Compound, Space group, System, Theory, "Distance from the Mo atom to its nearest neighbour, S (charge +3) [Å]", "Distance from the Mo atom to its nearest neighbour, S (charge +1) [Å]", "Distance from the Mo atom to its nearest neighbour, S (charge 0) [Å]"
wurtzite CdS, "P63mc, hexagonal", Mo in an interstitial position (Mo(i)), r2SCAN+rVV10, 2.60, 2.51, 2.46